DFT results

HSE06 with spin–orbit coupling run on strontium pyroborate (P21/c), conduction electrons finished: Seebeck coefficient S at T = 600 K and doping concentration 1e+18 cm⁻³ = -495 μV/K, Seebeck coefficient S at T = 600 K and doping concentration 1e+19 cm⁻³ = -299 μV/K, Seebeck coefficient S at T = 600 K and doping concentration 1e+20 cm⁻³ = -126 μV/K
r2SCAN+rVV10 run on Rb3SmP2S8 (P21) (remark: without LO-TO splitting) finished: highest Γ-point phonon frequency = 612 cm-1
r2SCAN+rVV10 run on Rb4CaBr6 (R-3c) finished: dν/dP of the highest-wavenumber mode = 9.2 cm-1/GPa, Grüneisen parameter of the highest-frequency mode = 0.70, lowest mode Grüneisen constant from 50 cm-1 upwards = 0.4, B = 16 GPa
r2SCAN run on Na2Si2S5 (Cmcm) (remark: without LO-TO splitting) finished: highest Γ-point phonon frequency = 620 cm-1
r2SCAN run on GdY7O12 (I212121) finished: √⟨u²⟩ per Cartesian component for Gd at 0 K = 0.030 Å, √⟨u²⟩ per Cartesian component for Y at 0 K = 0.034 Å, √⟨u²⟩ per Cartesian component for O at 0 K = 0.055 Å
r2SCAN run on Cu6Sn5 (C2/c) finished: phonon free energy at 50 K = 22 meV/atom, phonon free energy at 100 K = 17 meV/atom, phonon free energy at 200 K = -8 meV/atom, phonon free energy at 298 K = -44 meV/atom, phonon free energy at 600 K = -198 meV/atom, phonon free energy at 1000 K = -463 meV/atom
r2SCAN+U run on CoSi(BO3)2 (R-3) finished: phonon free energy at 50 K = 112 meV/atom, phonon free energy at 100 K = 112 meV/atom, phonon free energy at 200 K = 108 meV/atom, phonon free energy at 298 K = 100 meV/atom, phonon free energy at 600 K = 47 meV/atom, phonon free energy at 1000 K = -72 meV/atom
r2SCAN run on ferroelectric cesium dihydrogen phosphate finished: RMS atomic displacement (Cs, a axis, 298 K) = 0.159 Å, rms vibrational amplitude of Cs in the b direction at 298 K = 0.158 Å, root mean square atomic displacement (Cs, ∥ c, 298 K) = 0.186 Å, RMS atomic displacement (H, a axis, 298 K) = 0.172 Å, rms vibrational amplitude of H in the b direction at 298 K = 0.191 Å, root mean square atomic displacement (H, ∥ c, 298 K) = 0.198 Å
r2SCAN+rVV10 run on W2MoTe6 (P3m1) finished: theoretical band gap = 0.96 eV
r2SCAN+rVV10 run on ordered GeSe0.5S0.5 (R3m), evaluated at temperature T = 300 K finished: median group velocity v_g of the heat carriers in the most thermally resistive direction = 1.2 km s⁻¹, median lifetime of heat-carrying phonons along the direction of lowest thermal conductivity = 3.0 ps
r2SCAN with spin–orbit coupling run on Hg5SeS4 (P3m1), electrons (remark: The undoped crystal's own electrons and holes change the coefficient by 10 μV/K or more up to 10¹⁹ per cm³ at 300 K, up to 10¹⁹ at 600 K and up to 10¹⁹ at 900 K, and the second set's often at heavier doping and lower temperature too. Those values hang on the overlap, and on giving electrons and holes the same relaxation time. r2SCAN can close a real gap. HSE06 gives these bands a gap of 0.06 eV) finished: Seebeck coefficient S at T = 300 K and doping concentration 1e+18 cm⁻³ = -107 μV/K, Seebeck coefficient S at T = 300 K and doping concentration 1e+19 cm⁻³ = -91 μV/K, Seebeck coefficient S at T = 300 K and doping concentration 1e+20 cm⁻³ = -21 μV/K
r2SCAN+rVV10 run on AsP3 (Pm), evaluated at temperature T = 300 K finished: single-grain lattice thermal conductivity κ_l (a axis, 100 nm grain) = 5.8 W/(m K), κ_L ∥ b (within one 100 nm grain) = 14 W/(m K), single-grain lattice thermal conductivity κ_l (c axis, 100 nm grain) = 3.8 W/(m K)
HSE06 run on Sm2CoMnO6 (P21/c) finished: electronic part of the relative permittivity (ε_el) = 5.66, refraction index = 2.38, birefringence magnitude = 0.041, reflectance R (hν < E_g) = 0.166, optical polarizability = 16.5 Å³ per formula unit
r2SCAN run on CaN (C2/m), evaluated at temperature T = 600 K finished: ω at 50% κ_ph accumulation (100 nm grains) = 107 cm-1, ω at 90% κ_ph accumulation (100 nm grains) = 258 cm-1
r2SCAN run on Na2YbGeO4 (I-42m), evaluated at temperature T = 300 K finished: ω at 50% κ_ph accumulation (100 nm grains) = 65 cm-1, ω at 90% κ_ph accumulation (100 nm grains) = 185 cm-1
r2SCAN with spin–orbit coupling run on tetragonal thallium indium ditelluride (I4/mcm) (remark: The undoped crystal's own electrons and holes change the coefficient by 10 μV/K or more up to 10¹⁸ per cm³ at 600 K and up to 10¹⁹ at 900 K, and the second set's often at heavier doping and lower temperature too. Those values hang on the gap, and on giving electrons and holes the same relaxation time. r2SCAN usually makes a gap too narrow. HSE06 gives these bands a gap of 0.84 eV) finished: relaxation-time-normalized electrical conductivity of the undoped crystal parallel to the a axis at 300 K = 7.6e-06 ×10¹⁸ per Ω m s, relaxation-time-normalized electrical conductivity of the undoped crystal parallel to the a axis at 600 K = 0.011 ×10¹⁸ per Ω m s, relaxation-time-normalized electrical conductivity of the undoped crystal parallel to the a axis at 900 K = 0.16 ×10¹⁸ per Ω m s, intrinsic c-axis conductivity per unit relaxation time (σ_c/τ) at T = 300 K = 7.4e-06 ×10¹⁸ per Ω m s, intrinsic c-axis conductivity per unit relaxation time (σ_c/τ) at T = 600 K = 0.010 ×10¹⁸ per Ω m s, intrinsic c-axis conductivity per unit relaxation time (σ_c/τ) at T = 900 K = 0.16 ×10¹⁸ per Ω m s